DFT results

At the DFT-r2SCAN level, YMgNi$_{4}$ [F$\bar{4}$3m] (remark: without LO-TO splitting) shows a top optical phonon of 298 cm-1.
According to r²SCAN+rVV10, C$_{26}$H$_{20}$CoN$_{10}$S$_{2}$ [C2/m] (remark: without LO-TO splitting) has a top optical phonon of 3275 cm-1.
At the DFT-r2SCAN level, Cs$_{3}$Mo$_{2}$O$_{7}$Br [P6$_{3}$/mmc] (remark: without LO-TO splitting) shows a top optical phonon of 962 cm-1.
At the DFT-r2SCAN level, Ti$_{4}$P$_{3}$ [I$\bar{4}$3d] (remark: without LO-TO splitting) shows a top optical phonon of 403 cm-1.
At the r²SCAN+rVV10 level, TlYTe2 [R-3m] (remark: without LO-TO splitting) shows a top optical phonon of 178 cm-1.
According to r²SCAN+rVV10, As$_{2}$Te$_{5}$ [C2/m] (remark: without LO-TO splitting) has a top optical phonon of 207 cm-1.
According to DFT-r2SCAN, Mg$_{4}$As$_{2}$O [I4/mmm] (remark: without LO-TO splitting) has a top optical phonon of 517 cm-1.
At the DFT-r2SCAN level, V$_{5}$Al$_{2}$C$_{3}$ [R$\bar{3}$m] (remark: without LO-TO splitting) shows a top optical phonon of 704 cm-1.
At the PBEsol+U level, pyrochlore Lu2V2O7 [Fd-3m] (remark: without LO-TO splitting) shows a top optical phonon of 755 cm-1.
At the DFT-r2SCAN level, LaVGe3 [P63/mmc] (remark: without LO-TO splitting) shows a top optical phonon of 277 cm-1.
At the r²SCAN+rVV10 level, TlTmS$_{2}$ [R$\bar{3}$m] (remark: without LO-TO splitting) shows a top optical phonon of 285 cm-1.
According to DFT-r2SCAN, (H$_{3}$O)$_{2}$KAlF$_{6}$ [Pa$\bar{3}$] (remark: without LO-TO splitting) has a top optical phonon of 2853 cm-1.